Simulation summary

[PBEsol] ferroelectric orthorhombic (Pca2_1) ZrO₂ with 1.56% uncompensated oxygen vacancies (per O site), clamped to the polar phase's (111) plane at -2% biaxial strain, in its own lowest orientation, Zr32O63 cell (remark: not checked against measurements): energy relative to the polar orthorhombic Pca2_1 film = -0.3 meV per formula unit